DFT results

Formula & Space group & Method & Electronic density of states near the Fermi level (within about 0.2 eV) [states/eV per atom] \\
\hline
In2PtAg & P4/mmm & HSE06 & 0.243 \\